Computed values

crystal & symmetry & theory & remark & elastic constant C11 [GPa] & elastic constant C12 [GPa] & elastic constant C13 [GPa] & elastic constant C33 [GPa] & elastic constant C44 [GPa] & elastic constant C66 [GPa] \\
\hline
KCN & Pmmn, orthorhombic & HSEsol & in the model cell's axes, which needn't be the real crystal's & 28.2 & 4.2 & 19.8 & 40.5 & 2.5 & 4.7 \\
B$_4$C & Cm, monoclinic & LDA & in the model cell's axes, which needn't be the real crystal's & 516 & 112 & 105 & 578 & 206 & 190 \\